Simulation summary

* OH-terminated α-cristobalite SiO2(101) bearing 4.9 single Si–OH groups per square nanometer, Y atom (in C12H14O3Y; bonded to 9 C, and to 2 O of the surface) of the adsorbed product of the step O-Y(MeCp)2* + O3 → O-Y(MeCp)(MeCpO3)* (earlier: Y(MeCp)3 binds at O-H and loses MeCp as MeCpH), at a coverage of 0.61/nm²: PBEsol ΔSCF on r2SCAN+rVV10 geometries (remark: its lab check passed, but had no case like this; its calibration, in a metal, may not carry over; the product may have lower forms; less sure for a transition metal in a compound) Y 3d5/2 binding energy (referenced to the vacuum level of the adsorbate-free surface, calibrated to one measured line) 162.14 eV
* fluorinated bixbyite Y2O3(111), with 3.1 bridging F per nm², surface Y atom (bonded to 5 O and F, and to O of the adsorbate; 1.2 Å below the adsorbate-free surface's top heavy atom) beside reacted MoO2Cl2 (split into ClMoO2 (on O and Y) and Cl (on Y)), coverage 0.52 per nm²: PBEsol ΔSCF on r2SCAN+rVV10 geometries (remark: its lab check passed, but had no case like this; its calibration, in a metal, may not carry over; other products may be lower; less sure for a transition metal in a compound) Y 3d5/2 binding energy (referenced to the vacuum level of the adsorbate-free surface, calibrated to one measured line) 161.51 eV